| compound | method | remark | result |
|---|---|---|---|
| junction between β-Al0.25In0.25Ga1.5O3 and β-Ga2O3, coherently strained to (010)-oriented β-Al0.25In0.25Ga1.5O3 | a dielectric-dependent hybrid + SOC | - | electron barrier from the first layer into the second -0.024 eV; computed first layer's gap 4.944 eV; computed second layer's gap 4.925 eV |
| CoSi(111) (P213)/AlN(0001)A (P63mc) stack | r2SCAN+rVV10 with HSE06 band edges | this method failed a lab check: a barrier's change between two metals on one substrate | electron barrier 2.67 eV; hole barrier 2.98 eV |